Calculated properties

Formula  Symmetry  System  Theory  Remark  Result
alpha-quartz silicon dioxide  P3_221, #154  Sn–F complex (Sn(Si)–F(O)), net spin 1 μB at charge 0 and 0 μB at charge -1, in a metastable form at charge 0  HSE06 hybrid DFT  it has rearranged away from the named sites; one vibration describes it poorly; such values missed their lab check  Huang–Rhys S of the final charge state 0 after a vertical transition at the geometry of charge state -1 61; effective phonon energy ħΩ in charge state 0, along the 0/-1 configuration coordinate 19 meV; Huang–Rhys S of the final charge state -1 after a vertical transition at the geometry of charge state 0 66; effective phonon energy ħΩ in charge state -1, along the 0/-1 configuration coordinate 20 meV; emission FWHM at 0 K for electron capture in charge state 0 0.56 eV; luminescence band width at 0 K for capture of a hole by the defect with charge -1 0.54 eV
α-quartz GeO2  P3121  Mg on Ge's site, net spin 0 μB at charge 0 and 1 μB at charge -1, in a metastable form at charge -1  HISS  it has rearranged away from the named sites; one vibration describes it poorly; such values missed their lab check  Huang–Rhys S of the final charge state 0 after a vertical transition at the geometry of charge state -1 97; effective phonon energy ħΩ in charge state 0, along the 0/-1 configuration coordinate 26 meV; effective phonon energy ħΩ in charge state -1, along the 0/-1 configuration coordinate 29 meV; luminescence band width at 0 K for capture of a hole by the defect with charge -1 0.59 eV
4H-carborundum  -  H–Si complex (H(i)–Si(C)), on the hexagonal site of C, net spin 0 μB at charge +1 and 1 μB at charge 0, in a metastable form at charge +1  HSE06 hybrid DFT  one charge is never the lowest (negative U); one vibration describes it poorly; from an extrapolated curve; such values missed their lab check  Huang–Rhys S of the final charge state 0 after a vertical transition at the geometry of charge state +1 15